DFT results

| crystal | case | theory | result |
|---|---|---|---|
| gas-phase reaction Hf(N(CH3)2)4 + Si(NH2)4 → Hf(N(CH3)2)3(NH2) + Si(NH2)3(N(CH3)2) | second reactant: a molecular model of an amino group; surface modeled: silicon nitride | ωB97X-D3(BJ) | length of the reacting Hf–N bond in the first reactant 2.05 Å; Mayer bond order (MBO) of the reactive Hf–N bond in the first reactant 1.04; Hirshfeld stockholder charge of the first reactant's hafnium atom 0.70 e; length of the reacting Si–N bond in the second reactant 1.72 Å; Mayer bond order of the reacting Si-N bond in the second reactant 1.18; Hirshfeld atomic charge q(Si) in the second reactant 0.46 e |
| intermediate of the gas-phase ligand exchange Hf(N(CH3)2)3Cp + AlCl3 → Hf(N(CH3)2)2CpCl + Al(N(CH3)2)Cl2 | singlet state, off-pathway, with both old and new bonds present | ωB97X-D3(BJ) | scissile Hf–N bond distance 2.30 Å; hafnium-nitrogen bond order from Mayer analysis for the bond that the reaction breaks 0.48; scissile Al–Cl bond distance 2.18 Å; aluminum-chlorine bond order from Mayer analysis for the bond that the reaction breaks 0.86; Hf–Cl distance (bond formed in the reaction) 2.83 Å; Mayer bond order of the new Hf–Cl bond made by the reaction 0.37 |